First-principles data

Task: estimate the r²SCAN result for the (10-10) surface of hexagonal Ta2V3Ge in P63/mmc, hexagonal.
Answer: surface formation energy 2.4 J/m^2

Q: What does r²SCAN give for the (01-18) surface of Ti2NbMo2 in R-3m?
A: The work function Φ is 4.2 eV.

Q: What does r²SCAN give for the (0001) surface of rhombohedral PrZnPO (remark: on (0001), next to P and Zn)?
A: The r²SCAN barrier height Eb for dissociative chemisorption of gaseous H2 is 1.098 eV, the r2SCAN dissociative adsorption energy of H2 (adjacent fragments) is 0.93 eV and the transition-state energy ETS for dissociative adsorption of H2 (r²SCAN) is 1.10 eV.

Task: estimate the the study of doping limits (r²SCAN+rVV10, against HSE06's band edges) result for rhombohedral AlSiTe in R-3m, rhombohedral.
Answer: n-type Fermi-level limit below EC 0.38 eV and p-type doping limit above the VBM -0.63 eV

Task: estimate the r²SCAN+U result for monoclinic ZrVO4 in P2/c, monoclinic.
Answer: compression modulus 235 GPa

Task: estimate the r²SCAN+rVV10 result for AgZnInTe3 in C2221.
Answer: net spin moment 0.0 Bohr magnetons per atom

Q: What does r²SCAN give for monoclinic Nb2NiSi2 in C2/m, monoclinic?
A: The heat of formation is -0.7 eV atom⁻¹.

Q: What does r²SCAN give for Hf3Co8Ga in R3m?
A: The heat of formation is -0.3 eV atom⁻¹.